{"compound": "francium manganese fluoride FrMnF3", "space_group": "Pm-3m", "system": "neutral fluorine vacancy (V_F), 30-atom supercell, referenced to the pure elements", "method": "r2SCAN", "E_f [eV]": 6.21}
{"compound": "tin germanide Sn4Ge3", "space_group": "P1", "system": "neutral germanium vacancy (V_Ge) (site 6 of 6), 28-atom cell, Sn-rich growth conditions", "method": "HSE06", "remark": "doubtful: it includes the strain energy of another functional's geometry", "E_f [eV]": 2.35}